Computed values

compound & space group & case & theory & result \\
\hline
In2Nb3Ca & P4/mmm & - & DFT (r2SCAN) & computed band gap 0.0 eV \\
Ag2Hf4ScB8 & P3m1 & (0001)-oriented surface & DFT (r2SCAN) & surface energy 0.9 J/m² \\
ScLi2Cs3F8 & P-3m1 & - & G0W0 from r2SCAN (with r2SCAN's spin-orbit coupling added) & computed least direct gap by G0W0 with spin-orbit coupling 10.11 eV; computed excess of the least direct gap over the band gap by G0W0 with spin-orbit coupling 0.00 eV \\
In3Au2Cs & R-3m & - & DFT (r2SCAN) & magnetic moment 0.0 μB per atom \\
Tl2Sb3AsO12 & P312 & - & r2SCAN+rVV10 & formation energy -1.3 eV per atom \\
RhLi2 & P6/mmm & - & DFT (r2SCAN) & volume 13 Å³ per atom \\
Pd3P4S2 & Pbca & - & HSE06+D3 & formation energy -0.6 eV per atom \\
SnPbCuRh2Zr2Li & R3m & - & r2SCAN+rVV10 & density 9.65 g/cm³; energy above competing phases 49 meV/atom; cohesive energy 5.08 eV/atom \\
GaMoNb2 & P4_2/mmc & spin-orbit: if heavy & anisotropic Eliashberg theory in r2SCAN & superconducting temperature by anisotropic Eliashberg theory in r2SCAN, with any correction for spin-orbit coupling 12.7 K \\
Ga2GeSe & I-42d & wavelength: 940, thickness: 800, diameter: 10, bias: 2.8, gap: HSE06, bands: hse06 & AMSET (on HSE06's bands) & mobility of electrons in the photodiode 2448.5 cm²/(V s); mobility of holes in the photodiode 96.9 cm²/(V s) \\
Cd2CaP2 & P-3m1 & - & DD-r2SCANH with spin-orbit coupling & excess of the least direct gap over the band gap by DD-r2SCANH 0.00 eV \\
Ge2Te3 & R-3 & temperature: 300 & Boltzmann equation in r2SCAN+D4 & mean lattice thermal conductivity at 300 K by the Boltzmann equation in r2SCAN 0.55 W/(m K); lattice thermal conductivity in its worst direction at 300 K by the Boltzmann equation in r2SCAN 0.29 W/(m K); ratio of the best direction's lattice thermal conductivity to the worst's at 300 K by the Boltzmann equation in r2SCAN 2.40; mean width of the phonons, as a share of their frequency, at 300 K by the Boltzmann equation in r2SCAN 3.29 %; share of the lattice thermal conductivity that is tunnelling between modes at 300 K by the Boltzmann equation in r2SCAN 16.00 % \\